Relaxed structures from a DFT study of interstitial C near the interface of Al2O3 on 4H-SiC(0001)

They can include metastable forms and reference structures, such as a clean host or a free molecule. Learned potentials proposed many of the starting structures, and made any amorphous part.

A periodic cell (Al50C76H4O81Si75, charge -2), relaxed in r2SCAN:
286
Lattice="11.0974 0 0 -0.4268 11.0892 0 0.2194 0.2714 24.2736" pbc="T T T"
C 8.165 0.775 0.116
C 10.319 3.061 0.214
C 7.306 3.728 0.197
C 4.273 4.418 0.163
C 6.473 6.636 0.215
C 0.423 8.19 0.204
C 5.572 9.607 0.177
C 0.041 0.073 0.298
C 5.164 1.497 0.308
C 3.416 7.5 0.282
C 8.661 8.893 0.264
C 2.572 10.459 0.275
C 2.205 2.316 0.365
C 1.286 5.214 0.375
C 9.45 5.961 0.42
Si 4.729 6.172 0.749
Si 6.474 0.244 0.79
Si 8.597 2.502 0.772
Si 5.6 3.253 0.823
Si 6.877 8.381 0.78
Si 0.449 1.823 0.875
Si 7.72 5.43 0.885
Si 1.69 7 0.857
Si 3.909 9.193 0.893
Si 0.86 9.878 0.875
Si 8.984 10.664 0.85
Si 3.479 1.053 0.97
Si 2.632 4.036 0.99
Si 10.695 4.721 1.037
Si 9.903 7.681 0.979
C 6.461 0.284 2.716
C 8.594 2.509 2.714
C 5.596 3.257 2.736
C 4.726 6.213 2.696
C 6.897 8.425 2.706
C 3.465 1.046 2.818
C 0.486 1.792 2.773
C 2.612 4.011 2.839
C 7.725 5.458 2.776
C 1.741 6.955 2.769
C 9.874 7.693 2.836
C 3.881 9.195 2.772
C 0.905 9.913 2.771
C 9.014 10.655 2.752
C 10.711 4.729 2.872
Si 6.886 2.017 3.349
Si 5.176 7.938 3.346
Si 1.749 0.546 3.41
Si 9.863 1.291 3.383
Si 3.907 2.777 3.422
Si 8.99 4.223 3.417
Si 6.011 4.986 3.372
Si 3.038 5.748 3.404
Si 8.153 7.192 3.394
Si 2.178 8.68 3.404
Si 10.292 9.429 3.41
Si 7.308 10.151 3.367
Si 4.337 10.9 3.403
Si 0.904 3.5 3.451
Si 0.053 6.466 3.452
C 1.756 0.549 5.3
C 9.869 1.294 5.285
C 6.88 2.026 5.259
C 3.898 2.773 5.304
C 0.907 3.503 5.327
C 9.005 4.239 5.303
C 6.016 4.993 5.272
C 3.038 5.738 5.298
C 0.054 6.466 5.329
C 8.156 7.206 5.286
C 5.173 7.945 5.258
C 2.183 8.683 5.298
C 10.296 9.433 5.298
C 7.308 10.158 5.268
C 4.323 10.903 5.29
Si 6.458 0.303 5.901
Si 3.467 1.045 5.919
Si 0.478 1.777 5.934
Si 8.58 2.516 5.912
Si 5.611 3.267 5.904
Si 2.617 4.007 5.928
Si 10.716 4.737 5.938
Si 7.728 5.482 5.908
Si 4.746 6.228 5.91
Si 1.76 6.962 5.942
Si 9.864 7.706 5.922
Si 6.877 8.438 5.905
Si 3.895 9.176 5.914
Si 0.906 9.914 5.931
Si 9.012 10.659 5.913
C 6.451 0.305 7.78
C 3.466 1.051 7.797
C 0.485 1.778 7.818
C 8.58 2.52 7.795
C 5.615 3.276 7.785
C 2.617 4.007 7.809
C 10.72 4.739 7.817
C 7.742 5.492 7.784
C 4.747 6.232 7.793
C 1.759 6.959 7.824
C 9.867 7.713 7.796
C 6.876 8.441 7.788
C 3.892 9.183 7.804
C 0.911 9.911 7.815
C 9.013 10.663 7.797
Si 8.147 0.794 8.429
Si 5.18 1.547 8.412
Si 2.197 2.282 8.449
Si 10.288 3.006 8.434
Si 7.322 3.78 8.428
Si 4.329 4.506 8.422
Si 9.445 5.996 8.439
Si 6.46 6.713 8.431
Si 8.581 8.937 8.437
Si 5.603 9.672 8.441
Si 10.726 11.136 8.45
Si 1.333 5.231 8.454
Si 3.468 7.461 8.452
Si 0.472 8.188 8.461
Si 2.614 10.423 8.454
C 8.129 0.791 10.315
C 5.183 1.569 10.276
C 10.276 2.995 10.311
C 7.337 3.801 10.324
C 4.329 4.505 10.307
C 9.463 6.016 10.307
C 6.467 6.705 10.302
C 3.459 7.462 10.347
C 8.574 8.946 10.311
C 5.599 9.671 10.328
C 2.618 10.444 10.348
C 10.729 11.123 10.338
C 2.203 2.295 10.359
C 1.333 5.219 10.351
C 0.474 8.181 10.354
Si 0.479 1.773 10.915
Si 8.557 2.509 10.893
Si 5.636 3.29 10.874
Si 2.631 4.023 10.943
Si 10.694 4.738 10.937
Si 4.769 6.235 10.934
Si 8.991 10.66 10.925
Si 6.415 0.311 10.962
Si 3.501 1.086 10.974
Si 7.786 5.538 10.993
Si 1.747 6.94 10.963
Si 9.847 7.739 10.993
Si 6.868 8.424 10.968
Si 3.898 9.192 10.952
Si 0.924 9.893 10.987
H 0.505 1.735 12.389
H 4.757 6.202 12.419
O 8.427 2.438 12.541
O 5.659 3.297 12.53
O 10.597 4.673 12.517
O 6.19 0.378 12.58
O 3.663 1.188 12.639
O 2.793 4.071 12.62
O 7.987 5.668 12.614
O 1.781 6.886 12.612
O 9.682 7.91 12.645
O 6.871 8.245 12.552
O 3.848 9.312 12.579
O 0.951 9.706 12.614
O 9.005 10.73 12.56
Al 4.233 10.868 13.425
Al 4.143 3.154 13.561
Al 8.002 7.329 13.556
Al 9.384 4.151 13.689
Al 9.516 1.068 13.768
Al 6.912 2.428 13.774
Al 1.89 8.465 13.751
Al 9.91 9.387 13.848
Al 2.468 5.448 13.962
O 10.318 2.626 14.133
O 10.341 11.068 14.483
O 7.932 1.073 14.612
O 5.228 2.27 14.645
O 7.788 3.782 14.583
O 2.643 10.07 14.59
O 3.928 4.561 14.722
O 2.705 7.082 14.731
O 8.446 8.796 14.682
O 0.333 8.765 14.8
O 1.919 1.578 14.906
Al 1.006 10.957 14.855
O 1.215 4.523 14.976
O 9.757 5.316 15.009
Al 0.678 2.773 15.097
O 7.396 6.642 15.115
O 5.001 10.939 15.114
Al 7.085 0.212 15.846
Al 7.886 5.107 15.777
Al 0.09 5.49 16.021
Al 7.302 8.27 16.049
Al 3.866 9.701 16.004
Al 4.74 1.431 16.14
C 5.295 8.442 16.233
Al 4.471 4.598 16.441
Al 2.814 7.072 16.495
O 0.924 6.907 16.634
O 0.579 10.572 16.626
O 10.917 2.368 16.666
O 4.645 6.97 16.73
Al 0.241 8.566 16.652
O 6.291 4.416 16.767
O 6.358 1.466 16.922
O 7.351 10.159 16.947
O 2.531 8.806 16.966
O 3.389 11.229 17.014
O 4.073 2.852 17.075
O 8.956 5.103 17.289
O 3.027 5.379 17.256
O 9.676 8.298 17.28
Al 0.24 0.888 17.529
Al 6.827 2.981 17.708
O 0.31 4.689 17.677
O 7.307 7.377 17.73
Al 10.004 3.579 17.796
Al 1.953 10.391 17.854
O 8.508 2.623 18.093
Al 5.61 7.768 18.072
Al 8.844 6.678 18.223
O 1.808 1.088 18.369
Al 3.29 2.074 18.455
Al 1.83 5.086 18.476
O 0.612 9.07 18.616
O 9.702 11.21 18.58
Al 7.073 10.279 18.704
Al 9.906 9.099 18.979
O 5.541 9.428 19.027
O 2.387 3.487 19.216
O 10.588 2.636 19.29
Al 9.143 1.445 19.394
O 6.2 3.49 19.376
O 2.677 10.038 19.416
O 4.605 1.197 19.467
O 5.384 6.441 19.511
O 9.905 7.304 19.521
O 7.36 0.808 19.585
O 8.2 9.324 19.632
O 8.239 5.562 19.689
O 1.681 6.403 19.709
Al 4.308 10.476 19.684
Al 1.79 8.397 19.819
Al 6.579 5.173 19.87
Al 1.021 2.773 20.092
Al 5.936 2.05 20.422
O 3.38 8.107 20.604
Al 9.434 6.278 20.899
Al 4.452 6.863 20.985
O 10.218 9.686 20.998
O 1.515 1.323 21.052
O 9.61 1.136 21.212
O 0.722 4.134 21.192
Al 1.516 5.792 21.434
Al 8.514 9.169 21.402
Al 11.15 0.251 21.496
O 1.366 9.034 21.523
O 4.494 10.337 21.465
O 4.44 2.544 21.611
O 3.435 5.468 21.606
O 6.502 5.149 21.747
O 8.29 7.384 21.733
O 7.201 2.326 21.803
O 11.022 6.789 21.795
O 5.708 7.858 21.869
O 9.263 4.657 22.01
Al 3.021 9.314 22.015
O 7.264 10.334 21.989
Al 3.003 1.422 22.094
Al 8.246 0.924 22.364
Al 7.667 3.947 22.49
Al -0.02 8.497 22.506
Al 5.738 9.576 22.474
Al 3.94 4.05 22.59
Al 6.881 6.769 22.55
Al 10.857 4.177 22.708
O 2.727 10.95 23.035
O 3.509 8.066 23.144
O 9.36 9.137 23.134
O 0.37 0.367 23.154
O 2.615 2.79 23.17
O 1.256 5.21 23.227
H 5.356 1.761 23.487
H 9.729 6.277 23.606

A periodic cell (Al50C76H4O81Si75, charge -1, net moment 1 μB), relaxed in r2SCAN:
286
Lattice="11.0974 0 0 -0.4268 11.0892 0 0.2194 0.2714 24.2736" pbc="T T T"
C 8.177 0.765 0.126
C 10.331 3.042 0.218
C 7.322 3.715 0.22
C 4.285 4.404 0.17
C 6.486 6.625 0.231
C 0.439 8.177 0.196
C 5.582 9.6 0.179
C 0.057 0.059 0.298
C 5.175 1.489 0.311
C 3.432 7.479 0.276
C 8.675 8.884 0.264
C 2.589 10.443 0.276
C 2.216 2.3 0.37
C 1.294 5.199 0.364
C 9.46 5.951 0.419
Si 6.482 0.238 0.798
Si 8.61 2.489 0.791
Si 5.611 3.243 0.837
Si 4.741 6.158 0.76
Si 6.888 8.373 0.787
Si 0.461 1.808 0.883
Si 7.734 5.421 0.9
Si 1.702 6.985 0.852
Si 3.92 9.178 0.895
Si 0.873 9.867 0.876
Si 8.999 10.654 0.854
Si 3.491 1.042 0.975
Si 2.64 4.024 0.991
Si 10.705 4.71 1.034
Si 9.916 7.671 0.978
C 6.465 0.282 2.718
C 8.6 2.505 2.721
C 5.6 3.254 2.743
C 4.732 6.208 2.699
C 6.902 8.424 2.707
C 3.47 1.042 2.819
C 0.492 1.788 2.776
C 2.616 4.007 2.838
C 7.731 5.455 2.783
C 1.746 6.95 2.762
C 9.88 7.691 2.832
C 3.885 9.188 2.769
C 0.912 9.909 2.768
C 9.022 10.652 2.75
C 10.716 4.725 2.868
Si 5.179 7.935 3.349
Si 1.755 0.543 3.413
Si 9.868 1.29 3.387
Si 6.89 2.017 3.356
Si 3.91 2.774 3.429
Si 8.996 4.223 3.422
Si 6.015 4.983 3.379
Si 3.042 5.745 3.404
Si 0.056 6.463 3.448
Si 8.158 7.191 3.394
Si 2.181 8.676 3.401
Si 10.298 9.427 3.409
Si 7.313 10.151 3.366
Si 4.339 10.897 3.405
Si 0.908 3.499 3.452
C 1.756 0.555 5.302
C 9.866 1.303 5.283
C 6.879 2.035 5.261
C 3.896 2.777 5.312
C 0.906 3.511 5.326
C 9.002 4.25 5.305
C 6.013 4.997 5.276
C 3.036 5.743 5.294
C 0.05 6.472 5.322
C 8.153 7.211 5.282
C 5.168 7.951 5.258
C 2.179 8.687 5.292
C 10.297 9.439 5.295
C 7.306 10.165 5.262
C 4.32 10.908 5.289
Si 6.455 0.313 5.895
Si 3.465 1.048 5.929
Si 0.474 1.786 5.93
Si 8.577 2.53 5.912
Si 5.608 3.273 5.915
Si 2.615 4.017 5.931
Si 10.714 4.746 5.937
Si 7.721 5.491 5.911
Si 4.742 6.233 5.91
Si 1.755 6.967 5.934
Si 9.859 7.713 5.915
Si 6.874 8.445 5.892
Si 3.885 9.184 5.912
Si 0.907 9.921 5.931
Si 9.01 10.666 5.903
C 6.445 0.324 7.77
C 3.46 1.063 7.814
C 0.475 1.795 7.807
C 8.573 2.546 7.793
C 5.609 3.288 7.8
C 2.61 4.027 7.809
C 10.709 4.758 7.816
C 7.723 5.511 7.792
C 4.736 6.243 7.795
C 1.745 6.97 7.811
C 9.853 7.727 7.79
C 6.866 8.457 7.771
C 3.872 9.199 7.803
C 0.906 9.924 7.816
C 9.006 10.678 7.783
Si 8.146 0.819 8.406
Si 5.174 1.56 8.428
Si 2.185 2.305 8.444
Si 10.282 3.026 8.431
Si 7.313 3.801 8.447
Si 4.321 4.516 8.436
Si 9.427 6.01 8.434
Si 6.441 6.74 8.426
Si 3.448 7.469 8.438
Si 0.461 8.198 8.445
Si 8.567 8.957 8.415
Si 5.588 9.688 8.4
Si 10.721 11.154 8.43
Si 1.321 5.248 8.457
Si 2.599 10.442 8.485
C 8.135 0.829 10.279
C 5.187 1.58 10.302
C 2.186 2.33 10.325
C 10.271 3.025 10.312
C 4.327 4.517 10.327
C 9.427 6.038 10.303
C 6.433 6.762 10.313
C 3.426 7.474 10.319
C 0.447 8.191 10.329
C 8.549 8.976 10.303
C 5.575 9.696 10.269
C 10.719 11.147 10.309
C 7.331 3.842 10.358
C 1.309 5.246 10.357
C 2.589 10.468 10.422
Si 6.434 0.323 10.901
Si 0.482 1.797 10.886
Si 8.561 2.541 10.897
Si 5.639 3.301 10.915
Si 10.667 4.771 10.932
Si 4.73 6.258 10.93
Si 6.839 8.484 10.902
Si 3.876 9.197 10.928
Si 8.99 10.705 10.891
Si 3.485 1.155 11.032
Si 2.613 4.048 10.961
Si 7.745 5.606 11.013
Si 1.724 6.965 10.964
Si 9.822 7.752 10.956
Si 0.87 9.896 10.985
H 0.504 1.736 12.361
H 4.729 6.251 12.417
O 6.422 0.184 12.526
O 10.506 4.768 12.514
O 4.028 9.141 12.539
O 9.048 10.772 12.525
O 3.558 1.515 12.602
O 8.486 2.432 12.554
O 5.716 3.264 12.57
O 2.778 4.142 12.62
O 7.822 5.921 12.614
O 1.76 6.932 12.616
O 9.614 7.941 12.603
O 6.762 8.514 12.602
O 0.719 9.613 12.604
Al 5.526 9.72 13.276
Al 4.141 2.939 13.536
Al 8.04 7.484 13.57
Al 9.621 1.111 13.701
Al 10.09 9.443 13.7
Al 6.979 2.461 13.813
Al 9.491 4.131 13.766
Al 1.739 8.379 13.795
Al 2.56 5.386 13.988
O 10.438 2.655 14.119
O 10.468 11.116 14.4
O 7.836 3.883 14.543
O 2.374 9.984 14.521
O 8.543 9.002 14.61
O 8.128 1.192 14.677
O 5.353 2.148 14.675
O 3.969 4.404 14.708
O 2.751 7.026 14.776
O 0.207 8.516 14.8
Al 1.06 11.129 14.892
O 2.028 1.691 15.012
O 1.27 4.544 15.014
O 5.06 9.133 14.99
O 9.82 5.288 15.104
Al 0.739 2.819 15.151
O 7.632 6.849 15.247
C 5.32 10.569 15.185
Al 7.949 5.172 15.767
Al 3.559 9.768 15.815
Al 7.39 0.214 15.887
Al 4.884 1.223 16.119
Al 0.177 5.502 16.057
Al 8.124 8.399 16.261
Al 4.475 4.32 16.397
Al 2.879 7.089 16.558
Al 0.348 8.557 16.615
O 0.524 10.615 16.618
O 10.901 2.349 16.662
O 6.291 4.391 16.748
O 1.001 6.863 16.771
O 2.33 8.865 16.812
O 6.492 1.384 16.962
O 7.516 10.052 16.995
O 3.331 11.173 16.987
O 4.171 2.68 17.073
O 4.458 7.602 17.117
O 3.193 5.341 17.216
O 9.689 8.393 17.182
O 8.902 5.053 17.341
Al 0.207 0.893 17.573
Al 6.848 2.959 17.714
O 0.35 4.645 17.68
Al 10.032 3.546 17.801
O 7.31 7.429 17.754
Al 1.889 10.381 17.858
O 8.525 2.624 18.159
Al 5.642 7.673 18.309
O 1.796 1.05 18.405
Al 3.319 1.986 18.44
Al 1.917 5.069 18.419
Al 8.675 6.474 18.376
O 0.593 9.027 18.626
O 9.66 11.184 18.598
Al 7.141 10.272 18.742
O 5.58 9.427 18.912
Al 9.912 9.042 19.001
O 2.439 3.448 19.163
O 10.642 2.577 19.271
O 2.709 9.941 19.337
Al 9.158 1.441 19.44
O 6.178 3.425 19.386
O 4.621 1.119 19.459
O 9.854 7.215 19.453
O 7.383 0.771 19.62
O 5.423 6.385 19.628
O 1.734 6.365 19.685
O 8.208 9.254 19.664
Al 4.323 10.407 19.653
O 8.179 5.474 19.785
Al 1.823 8.349 19.811
Al 6.527 5.056 19.994
Al 1.078 2.743 20.067
Al 5.941 1.98 20.437
O 3.42 8.081 20.605
Al 9.465 6.241 20.936
O 1.545 1.294 21.048
O 10.235 9.654 20.984
Al 4.45 6.844 21.101
O 9.636 1.122 21.232
O 0.75 4.094 21.175
Al 1.538 5.748 21.416
Al 8.537 9.143 21.439
O 4.528 10.288 21.431
O 1.397 9.026 21.503
Al 10.749 11.315 21.498
O 4.454 2.497 21.61
O 3.446 5.42 21.621
O -0.042 6.789 21.743
O 8.321 7.348 21.746
O 7.224 2.304 21.807
O 6.498 5.098 21.826
O 5.755 7.847 21.887
O 9.296 4.629 22.019
Al 3.047 9.289 22.02
O 7.288 10.32 21.995
Al 3.015 1.393 22.108
Al 8.269 0.907 22.386
Al 7.7 3.909 22.533
Al 0.017 8.485 22.506
Al 5.764 9.568 22.489
Al 3.963 4.008 22.611
Al 6.912 6.747 22.584
Al 10.892 4.122 22.709
O 2.771 10.917 23.029
O 3.532 8.004 23.12
O 9.382 9.127 23.131
O 0.41 0.343 23.151
O 2.626 2.77 23.169
O 1.251 5.199 23.213
H 5.371 1.753 23.491
H 9.735 6.26 23.605

A periodic cell (Al50C76H4O81Si75), relaxed in r2SCAN:
286
Lattice="11.0974 0 0 -0.4268 11.0892 0 0.2194 0.2714 24.2736" pbc="T T T"
C 8.175 0.78 0.125
C 10.328 3.059 0.226
C 7.319 3.729 0.224
C 4.282 4.42 0.171
C 6.487 6.64 0.23
C 0.437 8.194 0.202
C 5.58 9.614 0.184
C 0.053 0.07 0.297
C 5.173 1.503 0.314
C 3.428 7.494 0.286
C 8.672 8.896 0.26
C 2.586 10.459 0.288
C 2.213 2.318 0.374
C 1.294 5.219 0.373
C 9.46 5.965 0.425
Si 6.481 0.252 0.804
Si 8.607 2.503 0.797
Si 5.609 3.256 0.841
Si 4.739 6.173 0.765
Si 6.888 8.386 0.793
Si 0.458 1.821 0.884
Si 7.732 5.435 0.906
Si 1.7 7.001 0.866
Si 3.919 9.192 0.904
Si 0.871 9.881 0.886
Si 8.996 10.666 0.856
Si 3.49 1.057 0.981
Si 2.638 4.04 0.996
Si 10.704 4.726 1.048
Si 9.913 7.686 0.984
C 6.465 0.291 2.723
C 8.599 2.514 2.726
C 5.6 3.263 2.747
C 4.732 6.218 2.704
C 6.902 8.432 2.712
C 3.47 1.052 2.824
C 0.489 1.795 2.777
C 2.615 4.018 2.842
C 7.731 5.465 2.789
C 1.745 6.961 2.773
C 9.879 7.7 2.838
C 3.886 9.197 2.776
C 0.91 9.918 2.776
C 9.018 10.659 2.754
C 10.715 4.735 2.878
Si 1.753 0.552 3.416
Si 9.866 1.296 3.392
Si 6.889 2.024 3.361
Si 3.91 2.785 3.43
Si 8.994 4.23 3.429
Si 6.015 4.992 3.384
Si 3.043 5.754 3.41
Si 8.157 7.2 3.403
Si 5.181 7.943 3.356
Si 2.182 8.686 3.41
Si 10.295 9.435 3.416
Si 7.312 10.157 3.375
Si 4.34 10.905 3.41
Si 0.907 3.506 3.455
Si 0.056 6.473 3.458
C 1.755 0.559 5.303
C 9.866 1.304 5.29
C 6.879 2.035 5.269
C 3.897 2.782 5.311
C 0.907 3.514 5.33
C 9.003 4.25 5.313
C 6.016 5.003 5.282
C 3.04 5.747 5.303
C 0.053 6.476 5.333
C 8.154 7.216 5.294
C 5.173 7.954 5.266
C 2.184 8.692 5.302
C 10.295 9.442 5.302
C 7.306 10.166 5.274
C 4.322 10.911 5.296
Si 6.456 0.311 5.906
Si 3.465 1.054 5.92
Si 0.475 1.789 5.933
Si 8.577 2.528 5.92
Si 5.609 3.278 5.911
Si 2.616 4.018 5.931
Si 10.715 4.748 5.941
Si 7.725 5.494 5.918
Si 4.747 6.238 5.919
Si 1.76 6.971 5.942
Si 9.862 7.716 5.925
Si 6.874 8.447 5.913
Si 3.894 9.185 5.919
Si 0.905 9.924 5.93
Si 9.009 10.669 5.914
C 6.444 0.316 7.789
C 3.46 1.063 7.802
C 0.477 1.794 7.816
C 8.572 2.537 7.805
C 5.609 3.29 7.796
C 2.611 4.021 7.815
C 10.714 4.754 7.822
C 7.733 5.507 7.798
C 4.745 6.245 7.808
C 1.757 6.97 7.825
C 9.86 7.725 7.801
C 6.868 8.454 7.8
C 3.887 9.195 7.814
C 0.906 9.923 7.814
C 9.004 10.676 7.798
Si 8.14 0.81 8.427
Si 5.173 1.562 8.41
Si 2.187 2.296 8.44
Si 10.281 3.022 8.434
Si 7.313 3.798 8.441
Si 4.322 4.519 8.428
Si 9.435 6.007 8.441
Si 0.468 8.197 8.448
Si 8.572 8.951 8.436
Si 5.596 9.684 8.45
Si 2.607 10.435 8.45
Si 10.718 11.152 8.433
Si 1.325 5.246 8.452
Si 6.456 6.729 8.45
Si 3.462 7.472 8.453
C 8.117 0.813 10.318
C 5.171 1.585 10.277
C 10.265 3.015 10.316
C 4.318 4.52 10.319
C 9.448 6.029 10.314
C 6.459 6.728 10.338
C 0.47 8.19 10.341
C 8.563 8.964 10.313
C 10.716 11.145 10.318
C 2.187 2.312 10.351
C 7.321 3.825 10.351
C 1.32 5.238 10.355
C 3.45 7.475 10.355
C 5.586 9.687 10.351
C 2.603 10.457 10.358
Si 3.483 1.109 10.946
Si 0.465 1.79 10.904
Si 8.546 2.532 10.89
Si 5.618 3.304 10.888
Si 2.614 4.038 10.933
Si 10.684 4.757 10.94
Si 4.756 6.247 10.944
Si 0.894 9.911 10.947
Si 8.984 10.683 10.903
Si 6.406 0.334 10.952
Si 7.779 5.565 11.026
Si 1.741 6.953 10.959
Si 9.842 7.751 10.965
Si 6.864 8.449 10.995
Si 3.881 9.201 10.951
H 0.49 1.746 12.381
H 4.724 6.213 12.434
O 10.582 4.705 12.525
O 9.032 10.768 12.541
O 6.187 0.413 12.581
O 3.643 1.229 12.628
O 8.415 2.471 12.551
O 5.614 3.276 12.553
O 2.754 4.071 12.614
O 1.799 6.907 12.627
O 9.708 7.93 12.618
O 6.886 8.304 12.594
O 3.797 9.318 12.598
O 0.849 9.711 12.586
O 7.998 5.712 12.664
Al 4.236 10.914 13.383
Al 4.05 3.043 13.532
Al 9.317 4.198 13.646
Al 8.072 7.445 13.576
Al 9.517 1.117 13.736
Al 1.898 8.506 13.685
Al 10.08 9.477 13.691
Al 6.877 2.433 13.753
Al 2.479 5.463 13.924
O 10.274 2.692 14.148
O 10.413 11.165 14.413
O 2.603 10.188 14.513
O 7.93 1.086 14.604
O 5.173 2.186 14.647
O 7.709 3.826 14.577
O 8.638 8.918 14.635
O 3.887 4.492 14.706
O 2.789 7.112 14.75
O 0.385 8.778 14.753
Al 1.026 11.114 14.848
O 1.975 1.716 14.876
O 1.189 4.593 14.958
O 9.687 5.348 15.013
Al 0.659 2.838 15.06
O 5.023 10.799 15.088
O 7.512 6.853 15.248
Al 7.862 5.171 15.73
Al 6.67 11.255 15.798
Al 3.69 9.775 15.902
Al 0.038 5.506 15.984
Al 4.743 1.386 16.158
Al 8.083 8.406 16.257
Al 4.371 4.384 16.402
Al 2.619 7.083 16.496
O 10.931 2.374 16.642
O 0.817 6.933 16.623
C 5.009 8.424 16.61
Al 0.293 8.675 16.57
O 0.557 10.661 16.598
O 6.182 4.413 16.762
O 2.331 8.867 16.805
O 6.368 1.417 16.911
O 7.38 10.095 16.908
O 3.367 11.196 16.98
O 4.025 2.76 17.101
O 3.044 5.397 17.191
O 4.39 7.388 17.171
O 9.67 8.536 17.155
O 8.868 5.005 17.281
Al 0.202 0.917 17.562
O 0.274 4.705 17.646
Al 6.819 2.975 17.692
Al 10.005 3.53 17.759
O 7.432 7.37 17.777
Al 1.896 10.408 17.852
O 8.496 2.604 18.104
Al 5.823 7.721 18.322
O 1.796 1.05 18.404
Al 1.823 5.07 18.441
Al 8.739 6.38 18.381
Al 3.266 2.041 18.519
O 0.585 9.072 18.615
O 9.628 11.217 18.558
Al 7.131 10.328 18.692
Al 9.891 9.058 18.976
O 5.576 9.442 18.951
O 2.363 3.482 19.193
O 10.611 2.607 19.252
O 2.736 9.933 19.304
Al 9.135 1.459 19.422
O 6.165 3.45 19.372
O 9.868 7.214 19.424
O 4.595 1.155 19.467
O 7.351 0.804 19.588
O 5.469 6.439 19.611
O 8.179 9.283 19.616
O 1.692 6.39 19.668
Al 4.32 10.443 19.681
O 8.224 5.417 19.784
Al 1.789 8.392 19.826
Al 6.547 5.074 19.992
Al 1.009 2.78 20.117
Al 5.927 2.02 20.446
O 3.368 8.077 20.632
Al 9.476 6.262 20.941
O 10.201 9.672 20.949
O 1.522 1.325 21.053
Al 4.451 6.869 21.09
O 9.625 1.137 21.211
O 0.707 4.146 21.186
Al 1.535 5.786 21.424
Al 8.513 9.166 21.409
O 4.505 10.301 21.445
O 1.368 9.108 21.502
Al 10.734 11.318 21.492
O 4.44 2.522 21.608
O 3.446 5.437 21.598
O -0.039 6.836 21.739
O 8.296 7.368 21.694
O 7.223 2.33 21.797
O 6.497 5.124 21.815
O 5.741 7.871 21.888
O 9.288 4.673 22.044
Al 3.024 9.307 22.047
O 7.272 10.346 21.976
Al 2.997 1.416 22.123
Al 8.266 0.929 22.388
Al 7.695 3.934 22.541
Al 0.005 8.52 22.522
Al 5.756 9.591 22.498
Al 3.954 4.034 22.615
Al 6.909 6.772 22.581
Al 10.878 4.168 22.738
O 2.758 10.942 23.04
O 0.381 0.324 23.147
O 3.512 8.016 23.131
O 9.363 9.124 23.117
O 2.612 2.798 23.17
O 1.249 5.235 23.217
H 5.368 1.766 23.493
H 9.733 6.279 23.612
